Au₂Na₂Rb₂SbP [Pm, No. 6] / PBEsol / CBM effective mass 0.17 mₑ
CuIrSc₂ [Fm3̄m, No. 225] / optB86b-vdW / calculated band gap Eg 0.00 eV
Bi₂SbS₄ [Imma, No. 74], -1% uniaxial deformation along [100] / HSE06 / density of states within about 0.4 eV of the Fermi energy 0.267 states/eV per atom / ΔE vs. the undeformed cell 0.208 meV per atom / σ_uniaxial (tensile > 0) -0.274 GPa
CdMnSc₂C [P4/mmm, No. 123] / PBEsol (remark: not the ground state; doubtful) / elastic modulus C33 361.6 GPa / elastic modulus C44 73.65 GPa / Poisson's ratio (Hill) 0.243 / polycrystalline longitudinal sound velocity 6.461 km/s / transverse wave speed cT in a polycrystalline solid 3.764 km/s / Debye characteristic temperature from elastic data 499.0 K